Simulation summary

Al₃Hf₁₁B₁₆ (P6̄m2) by DFT (r2SCAN) → shear modulus G 164 GPa, modulus of elasticity in tension 385 GPa